According to harmonic transition-state theory on r²SCAN+rVV10//rev-vdW-DF2, I abstraction from CH3CH2I* forming C2H5* and I* on Rh(111) functionalized with 1.9 acac per nm² (1.57 nm² cell, acac: acetylacetonate) (remark: the same calculation in rev-vdW-DF2 missed its lab check on clean surfaces' barriers; any barrier to entering the layer is left out; the slab's lower magnetic state isn't used) has a log₁₀ of the reaction probability per gas-surface collision at 300 °C, without blocking by the layer of 0.0.
At the harmonic transition-state theory on rev-vdW-DF2 level, the reaction AlCl3* → AlCl2* + Cl* on Al-terminated γ-TiAl(110) precovered with 8.8 CH3 per nm² (1.37 nm² cell) (remark: this method missed its lab check on clean surfaces' barriers; the layer has a lower arrangement that the search missed; the surface itself rearranges; counts from the reactant's rearranged layer; the search may have missed a lower arrangement of the layer; may include a further rebuilding of the surface; the layer is metastable; any barrier to entering the layer is left out; no saddle, and the path may rise further; may be too fast, as any rise to the separated fragments isn't counted) shows a log₁₀ of the reaction probability per gas-surface collision at 300 °C, without blocking by the layer of 0.0.